Computed values

According to DFT (r2SCAN), InSb:Ge (F-43m, N_Ge = 4.5×10²⁰ cm⁻³, 3.12% of Sb sites) (ordered doping with neutral centers, lattice parameters constrained to undoped r2SCAN+rVV10 values, excluding spin-orbit coupling) (remark: not checked against measurements) has a ratio of doped to pristine band group velocity at the Fermi level, with supercell folding corrected for of 1, a fraction of spectral weight remaining in the unfolded band at the Fermi surface (FS) of 98 %, a projection of the band onto Ge atoms at the Fermi surface of 2.8 % and a pre-doping band weight on the replaced atom at EF of 2.5 %. According to DFT (r2SCAN), InSb:Sc (F-43m, N_Sc = 4.5×10²⁰ cm⁻³, 3.12% of In sites) (ordered doping with neutral centers, lattice parameters constrained to undoped r2SCAN+rVV10 values, excluding spin-orbit coupling) (remark: not checked against measurements) has a CB group velocity divided by that of the pristine host, corrected for supercell folding and taken at the level one electron per impurity atom would reach of 0.90, a retained spectral weight (unfolded conduction band, at the level for 1 electron/dopant) of 91 %, a Sc contribution to the conduction band at the energy reached by filling it with one electron per dopant of 6.9 % and a percentage contribution of the replaced atom to the undoped conduction band, at the level it would fill to if each dopant gave one electron of 1.7 %. According to TASK on r²SCAN geometries, Br-doped wurtzite CdSe (P6₃mc) with Br on 2.78% of the Se sites (4.9×10²⁰ cm⁻³) (ordered doping with neutral centers, lattice parameters constrained to undoped r2SCAN+rVV10 values, excluding spin-orbit coupling) (remark: not checked against measurements) has a ratio of doped to pristine band group velocity at the Fermi level, with supercell folding corrected for of 0.99, a fraction of spectral weight remaining in the unfolded band at the Fermi surface (FS) of 98 %, a projection of the band onto Br atoms at the Fermi surface of 1.1 % and a pre-doping band weight on the replaced atom at EF of 1.3 %. At the TASK on r²SCAN geometries level, AlP (F-43m) with O on 1.56% of the P sites (3.8×10²⁰ cm⁻³) (periodic array of neutral dopants, at the undoped r2SCAN lattice, site symmetry 3m, no spin-orbit coupling) (remark: not checked against measurements) shows a CB group velocity divided by that of the pristine host, corrected for supercell folding and taken at the level one electron per impurity atom would reach of 0.96, a retained spectral weight (unfolded conduction band, at the level for 1 electron/dopant) of 85 %, an O contribution to the conduction band at the energy reached by filling it with one electron per dopant of 1.8 % and a percentage contribution of the replaced atom to the undoped conduction band, at the level it would fill to if each dopant gave one electron of 0.8 %. At the HSE06 on r²SCAN geometries level, In2O3 (Ia-3) with B on 3.12% of the In sites (9.5×10²⁰ cm⁻³) (periodic array of neutral dopants, site beside 6 O, at the undoped r2SCAN lattice, site symmetry 1, no spin-orbit coupling) (remark: not checked against measurements; another form is close in energy, and other methods may prefer it) shows a CB group velocity divided by that of the pristine host, corrected for supercell folding and taken at the level one electron per impurity atom would reach of 0.97, a retained spectral weight (unfolded conduction band, at the level for 1 electron/dopant) of 92 %, a B contribution to the conduction band at the energy reached by filling it with one electron per dopant of 0.3 % and a percentage contribution of the replaced atom to the undoped conduction band, at the level it would fill to if each dopant gave one electron of 1.6 %. According to TASK on r²SCAN geometries, MgZnO₂ (space group 26, Pmc2₁) with an W concentration of 6.6×10²⁰ cm⁻³ on Mg sites (3.12% of them) (ordered alloy, neutral dopants (periodic supercell), pristine r2SCAN lattice, site symmetry Cs, spin-orbit coupling excluded) (remark: not checked against measurements; another form is close in energy, and other methods may prefer it) has a ratio of doped to pristine band group velocity at the Fermi level, with supercell folding corrected for of 0.93, a fraction of spectral weight remaining in the unfolded band at the Fermi surface (FS) of 86 %, a projection of the band onto W atoms at the Fermi surface of 7.7 % and a pre-doping band weight on the replaced atom at EF of 0.3 %. At the DFT (r2SCAN) level, AlAs (F-43m) with Be on 1.56% of the Al sites (3.4×10²⁰ cm⁻³) (periodic array of neutral dopants, at the undoped r2SCAN lattice, no spin-orbit coupling) (remark: not checked against measurements) shows a ratio of doped to pristine band group velocity at the Fermi level, with supercell folding corrected for of 0.98, a fraction of spectral weight remaining in the unfolded band at the Fermi surface (FS) of 95 %, a projection of the band onto Be atoms at the Fermi surface of 0.8 % and a pre-doping band weight on the replaced atom at EF of 0.3 %. At the TASK on r²SCAN geometries level, InAlP₂ in the P-4m2 structure with 3.12% substitution of In by Cd (3.4×10²⁰ cm⁻³) (ordered alloy, periodic dopants in charge state q = 0, undoped lattice parameters from r2SCAN, w/o SOC) (remark: not checked against measurements; the mass is rough, as the band is strongly mixed) shows a ratio of doped to pristine band group velocity at the Fermi level, with supercell folding corrected for of 0.94. According to HSE06 on r²SCAN geometries, 4H-SiC (P63mc) with Pb on 2.78% of the C sites (1.3×10²¹ cm⁻³) (periodic array of neutral dopants, site beside 4 Si (hexagonal), at the undoped r2SCAN lattice, site symmetry 3m, no spin-orbit coupling) (remark: not checked against measurements; another form is close in energy, and other methods may prefer it) has a CB group velocity divided by that of the pristine host, corrected for supercell folding and taken at the level one electron per impurity atom would reach of 0.98, a retained spectral weight (unfolded conduction band, at the level for 1 electron/dopant) of 76 %, a Pb contribution to the conduction band at the energy reached by filling it with one electron per dopant of 4.9 % and a percentage contribution of the replaced atom to the undoped conduction band, at the level it would fill to if each dopant gave one electron of 0.7 %. According to DFT (r2SCAN), GaP:S (F-43m, N_S = 3.9×10²⁰ cm⁻³, 1.56% of P sites) (regularly spaced neutral dopants, constrained to the pristine r2SCAN cell, no SO coupling) (remark: not checked against measurements) has a ratio of doped to pristine band group velocity at the Fermi level, with supercell folding corrected for of 1, a fraction of spectral weight remaining in the unfolded band at the Fermi surface (FS) of 82 %, a projection of the band onto S atoms at the Fermi surface of 3.5 % and a pre-doping band weight on the replaced atom at EF of 0.6 %. According to LAK on r²SCAN geometries, beryllium-doped InAlP₂ (P-4m2) with [Be_In] = 1.4×10²¹ cm⁻³ (12.5% of that sublattice) (ordered alloy, periodic dopants in charge state q = 0, undoped lattice parameters from r2SCAN, w/o SOC) (remark: not checked against measurements) has a ratio of doped to pristine band group velocity at the Fermi level, with supercell folding corrected for of 1.01, a fraction of spectral weight remaining in the unfolded band at the Fermi surface (FS) of 96 %, a projection of the band onto Be atoms at the Fermi surface of 1.4 % and a pre-doping band weight on the replaced atom at EF of 2.2 %. At the LAK on r²SCAN geometries level, GaAlAs2 (P-4m2) with Cd on 3.12% of the Al sites (3.4×10²⁰ cm⁻³) (ordered alloy, periodic array of neutral dopants, at the undoped r2SCAN lattice, no spin-orbit coupling) (remark: not checked against measurements) shows a ratio of doped to pristine band group velocity at the Fermi level, with supercell folding corrected for of 0.86, a fraction of spectral weight remaining in the unfolded band at the Fermi surface (FS) of 71 %, a projection of the band onto Cd atoms at the Fermi surface of 5.1 % and a pre-doping band weight on the replaced atom at EF of 0.3 %. At the LAK on r²SCAN geometries level, BAs (F-43m) with O on 3.12% of the As sites (1.1×10²¹ cm⁻³) (periodic array of neutral dopants, at the undoped r2SCAN lattice, site symmetry mm2, no spin-orbit coupling) (remark: not checked against measurements; another form is close in energy, and other methods may prefer it) shows a CB group velocity divided by that of the pristine host, corrected for supercell folding and taken at the level one electron per impurity atom would reach of 0.92, a retained spectral weight (unfolded conduction band, at the level for 1 electron/dopant) of 73 %, an O contribution to the conduction band at the energy reached by filling it with one electron per dopant of 0.8 % and a percentage contribution of the replaced atom to the undoped conduction band, at the level it would fill to if each dopant gave one electron of 1.8 %. At the TASK on r²SCAN geometries level, cubic ZnS (F-43m) doped with Ga on 3.12% of the Zn sites (8.0×10²⁰ cm⁻³) (regularly spaced neutral dopants, constrained to the pristine r2SCAN cell, no SO coupling) (remark: not checked against measurements) shows a CB group velocity divided by that of the pristine host, corrected for supercell folding and taken at the level one electron per impurity atom would reach of 0.97, a retained spectral weight (unfolded conduction band, at the level for 1 electron/dopant) of 88 %, a Ga contribution to the conduction band at the energy reached by filling it with one electron per dopant of 0.8 % and a percentage contribution of the replaced atom to the undoped conduction band, at the level it would fill to if each dopant gave one electron of 1.4 %. At the TASK on r²SCAN geometries level, R3m-structured InGaZnO₄ with 4.9×10²⁰ Sb atoms per cubic centimeter in place of 4% of its Zn atoms (layered Ga/Zn ordering, periodically repeated neutral impurities of Cs symmetry, r2SCAN lattice of the pure host crystal, spin-orbit coupling not included) (remark: not checked against measurements) shows a ratio of doped to pristine band group velocity at the Fermi level, with supercell folding corrected for of 0.92, a fraction of spectral weight remaining in the unfolded band at the Fermi surface (FS) of 93 %, a projection of the band onto Sb atoms at the Fermi surface of 1.4 % and a pre-doping band weight on the replaced atom at EF of 0.3 %. At the TASK on r²SCAN geometries level, heavily Si-doped AlN (P6₃mc) at a doping level of 6.7×10²⁰ cm⁻³ (1.39% of Al replaced) (periodic charge-neutral dopants, lattice of the undoped crystal from r2SCAN, site point group m, no spin-orbit coupling) (remark: not checked against measurements; another form is close in energy, and other methods may prefer it) shows a CB group velocity divided by that of the pristine host, corrected for supercell folding and taken at the level one electron per impurity atom would reach of 0.94, a retained spectral weight (unfolded conduction band, at the level for 1 electron/dopant) of 90 %, a Si contribution to the conduction band at the energy reached by filling it with one electron per dopant of 2.6 % and a percentage contribution of the replaced atom to the undoped conduction band, at the level it would fill to if each dopant gave one electron of 0.6 %.